Computed values

With r2SCAN, we obtain for SrZr2VN5 [Pnma] an enthalpy of formation of -1.56 eV/atom.

With derived from the RPA on the spins' coupling (on r²SCAN+U's orbitals), we obtain for Mn2SiTe4 [P-4m2] a RPA stabilisation of the most favourable antiparallel state with respect to the ferromagnet of 372 meV per magnetic atom.

With r2SCAN, we obtain for SrInRhO4 [Pmn21] an enthalpy of formation of -1.91 eV/atom.

With r²SCAN+rVV10, we obtain for SrAgScTe3 [Cmcm] a G of 20 GPa and a Young's modulus of 52 GPa.

With r²SCAN+rVV10, we obtain for ScNbF7 [I4/mmm] a ρ_calc of 3.88 g/cc, a formation energy with respect to competing phases of -30 meV atom⁻¹ and an energy of cohesion of 5.66 eV/atom.

With r²SCAN+U, we obtain for Ca4TiO5 [I-4] an enthalpy of formation of -3.12 eV/atom.

With r2SCAN, we obtain for K3Na(SeS)(CO3) [P3m1] an average volume per atom of 22.1 Å³ per atom.

Calculations on IrO(AsO4) [C2/c] with r²SCAN+rVV10 yield a net spin moment of 0.00 μB/atom.

Calculations on NiTiTe4 [P21/c] with the learned potential PET-OMATPES, at its own relaxed structure and not DFT's yield a volume after relaxation with a machine learning potential of 24.39 Å³ per atom, an E_f (MLIP energies, MLIP-relaxed geometries) of -0.385 eV/atom and an energy relative to competing phases from a machine-learning potential at its own optimized geometries of 158 meV atom⁻¹.

With r²SCAN+rVV10, we obtain for InSbO4 [Cmmm] a ρ_calc of 6.81 g/cc and an energy of cohesion of 4.57 eV/atom. In experiments on InSbO4 (tetragonal, P42/mnm), the density is 6.89 g/cm³ (calculated from lattice parameters).

Calculations on Mo3O5(OH) [P21/c] with r2SCAN yield an incompressibility of 186 GPa.

Calculations on Ba2Sn2Te [I4/mmm] with r2SCAN yield a net spin moment of 0.00 μB/atom.